Computed values

DFT (PBEsol) predicts that Ba2Ir2Al7Tl (P2/m) has a formation energy of -0.4 eV per atom.
hybrid DFT (HSE06) predicts that Ta2NbWCo8 (P-4m2) (remark: doubtful: it includes the strain energy of another functional's geometry) has a formation energy of 0.4 eV per atom.
DFT (PBEsol) predicts that hexagonal LaFe₃Ge₂ (P6₃/mmc) (ferromagnetic) has a formation energy of -0.4 eV per atom.
hybrid DFT (HSE06) gives rhombohedral PbCd₄S₅ (R3m) (remark: doubtful: it includes the strain energy of another functional's geometry) a formation energy of -0.6 eV per atom.
rev-vdW-DF2 gives orthorhombic NbSnS₄ (Pmmn) a formation energy of -0.6 eV per atom.
revTPSS gives Ru2P2SeS (P-1) (P-1 order with 36% unlike pairs) (remark: doubtful: it includes the strain energy of another functional's geometry) a formation energy of -0.5 eV per atom.
r2SCAN+SOC predicts that monoclinic Y₃Ga₂SnGe (Cm) has a formation energy of -0.8 eV per atom.
PET-OMAD-S (machine-learned potential) predicts that tetragonal Ti₅W₄Ir (P4/mmm) has a formation energy of -0.2 eV per atom.
AM05 predicts that trigonal Fe₆PtNi₂ (P3̄m1) (remark: doubtful: it includes the strain energy of another functional's geometry) has a formation energy of 0.1 eV per atom.
DFT (PBEsol) predicts that rhombohedral TaV₂C₂ (R3̄m) has a formation energy of -0.6 eV per atom.
SOGGA predicts that tetragonal Pd₈CuAuIn₆ (I4/mmm) (remark: doubtful: it includes the strain energy of another functional's geometry) has a formation energy of -0.4 eV per atom.
DFT (PBEsol) predicts that orthorhombic TiNbRh₆Pb₄ (Cmmm) has a formation energy of -0.1 eV per atom.
TPSS predicts that tetragonal HfTa₃W₄ (P4/mmm) (remark: doubtful: it includes the strain energy of another functional's geometry) has a formation energy of 0.0 eV per atom.
GAM predicts that tetragonal Ni₃Fe₄ (I4/mmm) (remark: doubtful: it includes the strain energy of another functional's geometry) has a formation energy of 0.0 eV per atom.
HSE06+D3(BJ) predicts that orthorhombic ScInS₃ (Cmc2₁) (remark: doubtful: it includes the strain energy of another functional's geometry) has a formation energy of -1.5 eV per atom.
DFT (PBEsol) gives tetragonal ScNbCoZn (P4mm) a formation energy of -0.2 eV per atom.